Computed values

At the PBEsol level, HfZrFe$_4$Si$_2$ (P4/mmm, No. 123) shows a total magnetic moment per atom of 0.00 μB per atom.

At the r2SCAN level, AlNp$_6$O$_{12}$ (R-3, No. 148) shows a total magnetic moment per atom of 1.11 μB per atom.

At the HSE06 level, CuGaSnSeS$_3$ (P1, No. 1) shows a total magnetic moment per atom of 0.00 μB per atom.

According to r²SCAN+rVV10, LaSiTe3 (P21/c) has a total magnetic moment per atom of 0.00 μB per atom.

According to HSE06, Zn$_3$Be$_8$InTe$_{12}$ (P1, No. 1) has a total magnetic moment per atom of 0.00 μB per atom.

According to r2SCAN, Ca$_3$Ge$_2$Si(BO$_3$)$_6$ (P-1, No. 2) has a total magnetic moment per atom of 0.00 μB per atom.

At the r2SCAN level, Er2ZrNi2 (R-3) (remark: 4f moments left out) shows a total magnetic moment per atom of 0.00 μB per atom.

According to r2SCAN, CuPb2Sn (I4/mcm) has a total magnetic moment per atom of 0.00 μB per atom.

According to r2SCAN, MgMn$_2$GaSiTe$_6$ (P31c, No. 159) has a total magnetic moment per atom of 0.82 μB per atom.

At the r2SCAN level, Ba$_2$GeSi$_7$O$_{18}$ (P1, No. 1) shows a total magnetic moment per atom of 0.00 μB per atom.

At the r²SCAN+U+rVV10 level, copper selenate (P-1, No. 2) shows a total magnetic moment per atom of 0.00 μB per atom.

According to HSEsol, wurtzite-derived BeCN$_2$ has a total magnetic moment per atom of 0.00 μB per atom.